Simulation summary

We ran transition-state theory on optB88-vdW//r²SCAN+rVV10 (no better than guessing on published processes) on the initial uptake of tetrakis(dimethylamido)molybdenum with no inhibitor on clean Mo(110) vs. amorphous TiO2 with 4.1 OH/nm² (precursor pressure of 10 Pa) (remark: r2SCAN+rVV10 missed its lab check on sticking probabilities; first steps on ideal surfaces, not a film's selectivity; one patch of a glass that a learned potential made; this approach missed its lab check on selectivity; uptake on Mo(110) may be too high; uptake on TiO2 may be too high) and found that its base-10 logarithm of the uptake rate on Mo(110) relative to TiO2 at 150 °C is 0.0, its base-10 logarithm of the uptake rate on Mo(110) relative to TiO2 at 250 °C is 0.0 and its base-10 logarithm of the uptake rate on Mo(110) relative to TiO2 at 350 °C is 0.0.